Y2LuScS6 [C2/m, #12] by optPBE-vdW → mean atomic volume 21.7 Å³ per atom
ZrTi5C6 [P4/mmm, #123], neutral missing Zr atom (VZr), supercell of 48 atoms by PBEsol → DOS near E_F (about ±0.4 eV) 0.216 states/eV per atom
Fe2Te [P-3m1, #164] by LDA → E_form -0.04 eV atom⁻¹
Ta2Fe3Ga [P6_3/mmc, #194], Pb substituting for Ga (PbGa), substituted fraction x = 1/6 by PBEsol → substitution energy 2.97 eV
WMo3S4Te4 [Cm, #8], neutral missing S atom (VS) (site 2 of 4), supercell of 24 atoms by r2SCAN0 (remark: doubtful: the run may have ended in a false, metastable or unconverged electronic or spin state) → calculated E_LUMO − E_HOMO 0.000 eV
KLiCu2Cl4 [I222, #23] by LDA → mean atomic volume 20.9 Å³ per atom
Cs8AgAuBr6 [Immm] by MS-B86bl (remark: doubtful: it includes the strain energy of another functional's geometry) → formation energy referenced to the Cmmm phases of Cs4AuBr3 and Cs4AgBr3 0.282 meV atom⁻¹
Sc5As4Se [C2/m], Bi substituting for As (site 2 of 2), 1 in 12 by r2SCAN+SOC → DOS near E_F (about ±0.4 eV) 0.237 states/eV per atom
Pt2CuGa [I4/mmm], neutral Cu vacancy, 32-atom cell by HSEsol → DOS near E_F (about ±0.4 eV) 0.218 states/eV per atom
Y2CN2O2 [P-3m1, #164], Se substituting for N (SeN), substituted fraction x = 1/18 by r2SCAN+rVV10 → total spin moment per cell 1 μB, highest spin magnetic moment among all atomic sites 0.186 μB
In7GaP5As3 [P3m1, #156], neutral missing In atom (VIn) (site 1 of 7), pure-element reservoirs, 48-atom supercell by AM05 (remark: doubtful: it includes the strain energy of another functional's geometry) → formation energy 3.85 eV
Y2Ir3NiAl4 [P-4m2, #115], neutral Ni-on-Y antisite defect (NiY), pure-element reservoirs, 30-atom supercell by PBEsol (remark: doubtful: it relaxed to a cell whose proportions differ from the given one's by over 8%) → formation energy 3.63 eV
Ta3WTi2C6 [P-1, #2], neutral missing Ti atom (VTi), supercell of 24 atoms by HSE03+SOC → DOS near E_F (about ±0.4 eV) 0.234 states/eV per atom
MoPt4 [I4/mmm, #139], Ag substituting for Pt (AgPt) (next to 12 Pt), 12.5% Ag doping by PBEsol → DOS near E_F (about ±0.4 eV) 0.830 states/eV per atom
LiTl2TiCl6 [R-3, #148], (10-10) surface, film thickness 8.0 Å by r2SCAN+rVV10 (remark: doubtful: the smearing may have much effect on the result) → ionisation energy 4.75 eV
GaAl4BP6 [P1], neutral P vacancy (site 4 of 6), 24-atom cell by HSE06 → calculated widest band gap in the vicinity of the Fermi level 0.718 eV, calculated E_LUMO − E_HOMO 0.000 eV
VHf3NbC5 [Imm2, #44], (010) surface, film thickness 6.7 Å by r2SCAN → electron work function 3.66 eV
PbCO2Cl [C2/m, #12], (110) surface, film thickness 8.3 Å by BLYP (remark: doubtful: it includes the strain energy of another functional's geometry) → γ_surf 0.04 J/m2
HfZr2S4Se2 [P-3m1, #164] by LDA → calculated widest band gap in the vicinity of the Fermi level 0.451 eV, calculated E_LUMO − E_HOMO 0.451 eV
Cd2ZnTe3 [Pm, #6], As substituting for Te (AsTe) (site 5 of 6), substituted fraction x = 1/12 by r2SCAN → length of lattice vector a 7.814 Å, unit-cell parameter b 4.458 Å, cell length c 11.09 Å, average bond length at the dopant site (4 nearest neighbors) 2.522 Å, ΔV_atom/V_atom -2.194 %
Mn3ZnC [Pm-3m, #221], Cd substituting for Zn (CdZn), substituted fraction x = 1/7 by r2SCAN → substitution energy 0.22 eV
Ca2MnI6 [R-3, #148] by optB88-vdW (remark: doubtful: it includes the strain energy of another functional's geometry) → E_form -1.70 eV atom⁻¹
HfCoSi [I4/mmm, #139] by HISS → DOS near E_F (about ±0.2 eV) 0.403 states/eV per atom
rutile PbO2, Mg substituting for Pb (MgPb), substituted fraction x = 1/8 by HSE06 → calculated widest band gap in the vicinity of the Fermi level 0.387 eV, calculated E_LUMO − E_HOMO 0.387 eV, total spin moment per cell 2 μB, highest spin magnetic moment among all atomic sites 0.869 μB [expt.: undoped PbO2 (β, P42/mnm): optical gap = 1.7 eV]
GaAl2In2BP6 [Cm] by PBEsol → m_e* 0.40 mₑ
BeCd2SeTe2 [I-4m2, #119], (100) surface, film thickness 6.4 Å by MS0 → E_vac − E_CBM 3.68 eV
W4B3 [C2/m, #12], (010) surface, film thickness 7.7 Å by MS0 → electron work function 4.64 eV
Pd3In [P6_3/mmc, #194], neutral In-on-Pd antisite defect (InPd), supercell of 24 atoms by MS-B86bl → DOS near E_F (about ±0.4 eV) 0.495 states/eV per atom
Rb2NbO3F [I4mm, #107], (100) surface, film thickness 10.0 Å by GAM (remark: doubtful: it includes the strain energy of another functional's geometry) → γ_surf 0.48 J/m2
Y6CSe3S2 [C2/m, #12], (100) surface, film thickness 9.5 Å by PET-MAD-S 1.6 (machine-learned potential) → γ_surf 1.27 J/m2
BaY2NiO5 [Immm, #71], (100) surface, film thickness 7.5 Å by HISS (remark: not the ground state) → E_vac − E_CBM 1.29 eV
O1-NiO2, P substituting for O (PO), substituted fraction x = 1/18 by r2SCAN+rVV10 → substitution energy -1.50 eV